| compound | space group | functional | remark | alloy formation enthalpy from the Amm2 parent compounds CdZn3S4 and CdZn3Te4 [meV atom⁻¹] |
|---|---|---|---|---|
| CdZn3Te2S2 | Amm2 | HSE06 | doubtful: it includes the strain energy of another functional's geometry | 56.22 |